1. wurtzite GaN (P6₃mc), Ca_Ga–V_Ga pair, net magnetization 2 μB (q = -2), 1 μB (q = -3): DFT-HSE06 (remark: one charge is never the lowest (negative U); the pair isn't bound at some charges; from an extrapolated curve; such barriers missed their lab check, and real ones can be far lower) classical barrier to electron trapping by the defect in charge state -2, from configuration-coordinate curves 0.12 eV, classical hole trapping barrier from configuration-coordinate potential energy curves, defect charge -3 before capture 1.97 eV
2. β-Ga2O3 (C2/m), vanadium (V, which isn't a vacancy) on Ga's site, on the Ga site with 6 O neighbours at a mean 2.00 Å, net spin 1 μB at charge +1 and 2 μB at charge 0: DFT-r2SCAN (remark: the host also self-traps holes; such barriers missed their lab check, and real ones can be far lower) classical hole trapping barrier from configuration-coordinate potential energy curves, defect charge 0 before capture 0.31 eV, Marcus barrier for valence-band hole capture by the 0 charge state 0.27 eV
3. 4H-SiC (P63mc), C on Si's site next to Mg on Si's site, on the hexagonal site of Si and the quasi-cubic site of Si, net spin 3 μB at charge +1 and 2 μB at charge 0: DFT-r2SCAN (remark: the spin is unsure; such barriers missed their lab check, and real ones can be far lower) classical hole trapping barrier from configuration-coordinate potential energy curves, defect charge 0 before capture 0.04 eV, Marcus barrier for valence-band hole capture by the 0 charge state 0.04 eV